La₂GaTe (R3̄m) by HSE06 hybrid DFT => computed band gap 0.00 eV
CaLa₂Ni₂(100) (Cmmm), film thickness 8.3 Å by GGA-PBEsol (remark: doubtful: the cells may differ in a second way, such as a distortion that only some of them made, so their differences needn't come from the stated change) => work function Φ 2.38 eV
InAl3As2Sb2 (R3m), (11-20) surface, 8.5 Å film by HSE06 hybrid DFT => conduction band minimum below the vacuum level 3.90 eV
CaCuIn2 (Cmcm), (010) surface, 5.3 Å film by HSE06 hybrid DFT (remark: doubtful) => work function Φ 3.18 eV
CuNi₂In (Cmcm) by GGA-PBEsol => average volume per atom 12.8 Å³/atom
WMo₂VSe₈ (Pmm2), neutral H interstitial (Hᵢ), 24-site supercell by r2SCAN+rVV10 => density of electronic states g(E) within roughly 0.4 eV on either side of the Fermi level 0.231 states/eV per atom
MnFe₄Al₃(110) (P4/mmm), film thickness 4.0 Å by PET-OMat-S (machine-learned potential) => E_surf 1.89 J m-2
Ni6ZnSn (P-6m2), neutral Zn-on-Ni antisite (site 1 of 2), 24-atom cell, from the pure elements by PET-OMat-S (machine-learned potential) => formation energy E_f -0.19 eV
Ti₄Rh₅Cu (P4/mmm) by HSE06 hybrid DFT => density of electronic states g(E) within roughly 0.4 eV on either side of the Fermi level 0.566 states/eV per atom
RuIrCuAl(110) (P4mm), film thickness 6.1 Å by MACE-MPA-0 (machine-learned potential) => E_surf 2.00 J m-2
YScRhPt (P4mm), neutral Rh monovacancy (V(Rh)), 32-site supercell, all Δμ = 0 relative to the elemental phases by BEEF-vdW (remark: doubtful: it includes the strain energy of another functional's geometry) => formation energy E_f 1.92 eV
V₅Cr₄Zn(101) (P4/mmm), film thickness 11.4 Å by optPBE-vdW (remark: doubtful: it includes the strain energy of another functional's geometry) => E_surf 2.88 J m-2
Ni₂Al (Pnma) by GGA-PBEsol => formation energy -0.53 eV atom⁻¹
Hf2Zr2TiN5 (I4mm), neutral Hf vacancy (site 1 of 2), 50-atom cell, from the pure elements by HSE06 hybrid DFT (remark: doubtful: it includes the strain energy of another functional's geometry) => formation energy E_f 1.73 eV
Cd₃ZnS₂Se₂(010) (Amm2), film thickness 15.8 Å by TASK => conduction band minimum below the vacuum level 3.11 eV
Pt₂GaSi(001) (P2₁/m), film thickness 18.7 Å by HSE06 hybrid DFT (remark: doubtful: it includes the strain energy of another functional's geometry) => E_surf 1.41 J m-2